First-principles data

formula	system	method	remark	result
SiH4 on an otherwise clean Cu(100) surface	coverage 0.99 × 10¹⁴ cm⁻², molecular state	r2SCAN+rVV10	at best metastable, as a reacted form is lower in r2SCAN+rVV10	net Bader charge on the adsorbate -0.11 e; work function change on adsorption -0.15 eV
MoF6 on Si-terminated tetragonal MoSi2(112) with 16.9 preadsorbed Si atoms/nm²	supercell area of 1.24 nm²	rev-vdW-DF2	the layer rearranges into a lower form than its reference; the layer has a lower arrangement that the search missed	net Bader charge on the adsorbate -1.53 e; work function change on adsorption 1.00 eV; highest harmonic wavenumber of the adsorbate 690 cm-1